Simulation summary

According to r2SCAN, KGdGeS4 (space group P21) has a theoretical density of 3.64 g/cc, a decomposition energy ΔEd (compound minus competing phases) of -27 meV/atom and an atomization energy per atom of 4.39 eV/atom.

At the r2SCAN level, molybdenum(III) fluoride (MoF3) (space group P4/mmm) shows a theoretical density of 3.68 g/cc and an atomization energy per atom of 4.64 eV/atom. As measured, MoF3 (R-3c) has a density of 4.64 g/cm³.